Calculated properties

## CdPb<sub>3</sub>S<sub>4</sub> (#166)
DFT-LDA results
remark: doubtful
electron effective mass: 0.23 electron masses

## HfZrO<sub>4</sub> (#88)
DFT (PBEsol) results
electron effective mass: 0.80 electron masses

## scandium mononitride (#194), (0001) plane strained biaxially by +0.75%
optB88-vdW results
electron effective mass: 0.37 electron masses

## barium nickel tantalate (#164)
r2SCAN meta-GGA results
remark: doubtful
electron effective mass: 1.49 electron masses

## PbAg<sub>2</sub>GeTe<sub>4</sub> (#40), (001) plane strained biaxially by -2.4%
TPSS results
electron effective mass: 0.43 electron masses

## K2BiAsSnS6 (P3)
DFT-LDA results
electron effective mass: 0.65 electron masses

## K4LiF5 (R-3m)
DFT (PBEsol) results
electron effective mass: 0.56 electron masses

## Zn<sub>2</sub>CdMgS<sub>4</sub> (#156)
DFT (PBEsol) results
electron effective mass: 0.17 electron masses

## LiInNCl (R3m)
PBE+D3(BJ) results
electron effective mass: 0.18 electron masses

## SnGeO<sub>4</sub> (#30), (001) plane strained biaxially by +1.5%
revTPSS results
electron effective mass: 0.17 electron masses

## Sn2GeSiO8 (C2/m)
mBJ results
electron effective mass: 0.28 electron masses

## AlInSc<sub>2</sub>O<sub>6</sub> (#146)
DFT (PBEsol) results
electron effective mass: 0.50 electron masses

## sodium lanthanum titanate (#225)
DFT (PBE) results
remark: doubtful
electron effective mass: 0.58 electron masses

## molybdenum ditelluride, 2D slab
DFT (PBE) results
electron effective mass: 0.56 electron masses

## ZrHf<sub>2</sub>Pb<sub>3</sub>O<sub>9</sub> (#123)
r2SCAN meta-GGA results
remark: doubtful
electron effective mass: 0.29 electron masses

## VTaO<sub>5</sub> (#6)
BLYP results
remark: doubtful
electron effective mass: 0.81 electron masses

## Ag<sub>3</sub>LiCl<sub>4</sub> (#12), (001) in-plane biaxial strain of +3%, no out-of-plane cell relaxation
DFT (PBEsol) results
electron effective mass: 0.30 electron masses

## Mo4SSe7 (Cm), +2.4% biaxial strain in the (100) plane
GFN1-xTB (tight binding) results
electron effective mass: 0.93 electron masses

## BiScSb<sub>2</sub>Se<sub>2</sub>Te<sub>4</sub>, 2D slab, +3% uniaxial strain along the shortest lattice vector
DFT (PBE) results
electron effective mass: 0.18 electron masses

## CdSbGaS4 (I-4)
DFT (PBEsol) results
electron effective mass: 0.50 electron masses

## hexagonal GaInO<sub>3</sub>, fixed LuGaO<sub>3</sub> cell
LAK results
electron effective mass: 0.23 electron masses

## AsTaO4 (Cmmm), at 4.5 GPa
DFT (PBEsol) results
electron effective mass: 0.27 electron masses

## rhombohedral potassium niobium oxide (#160)
DFT (PBE) results
electron effective mass: 0.94 electron masses

## AlB<sub>2</sub>N<sub>2</sub>P (#8)
PBE+D3(BJ) results
electron effective mass: 0.66 electron masses